DFT results

We ran rMS-RPBEl on a neutral Ni vacancy in SrNiSi (P4/nmm) (24-atom cell) and found that its density of states within about 0.4 eV of the Fermi level is 0.595 states/eV per atom.